DFT results

HSE06 hybrid DFT gives scandium thorium iodide (ScThI₆) in P-31m a computed band gap of 1.4 eV. r2SCAN meta-GGA predicts that the 99Ru Mössbauer parameters of NbNi₂Ru intermetallic in P4/mmm has an isomer shift against Ru metal (Ru) of 0.01 mm/s, a quadrupole coupling (Ru) of -0.56 mm/s, a field gradient Vzz (Ru) of -7.17 ×10²¹ V/m² and a field gradient's asymmetry (Ru) of 0.00. r2SCAN meta-GGA gives palladium gallium sulfide (Pd₃Ga₂S₂) in R-3m a states at the Fermi level per eV per atom of its element (Pd 4d) of 0.30, a states at the Fermi level per eV per atom of its element (Ga 4s) of 0.14, a states at the Fermi level per eV per atom of its element (Ga 4p) of 0.15 and a states at the Fermi level per eV per atom of its element (S 3p) of 0.34. r2SCAN meta-GGA gives sodium cadmium rhodium oxide (Na₂CdRh₂O₆) in C2/m a formation energy of -1.2 eV per atom. r2SCAN meta-GGA gives Pd2AuBi2 in P4/mbm a computed band gap with spin-orbit coupling of 0.00 eV. r2SCAN+SOC predicts that calcium titanium sulfide in P1 has a valence spin splitting of 6 meV and a conduction spin splitting of 0.00 meV. r2SCAN meta-GGA gives potassium thorium tungsten oxide (K₂ThW₃O₁₂) in R-3m an electron mass (in the ab plane) of 1.0 m_e. r2SCAN meta-GGA gives titanium vanadium carbide (Ti₂V₂C₃) in C2/m a nearest neighbours (V–C) of 1.99 Å and a nearest neighbours (Ti–C) of 2.09 Å.